First-principles data

β-N4Si3 (#176), native N interstitial (N(i)), charge -2, spin 1/2, about C1 symmetry, nucleus: N with 3 Si at 1.70 to 1.83 Å, 2.3 Å from the atom with the most spin; PBEsol on HSE06 geometries (remark: this charge is never the stable one); ¹⁴N Fermi contact hyperfine constant 4.97 MHz; ¹⁴N anisotropic hyperfine constant b (A∥ = a + 2b) 5.43 MHz; ¹⁴N quadrupole coupling constant e²qQ/h -1.81 MHz; net spin within the atom's Voronoi cell 0.101 electrons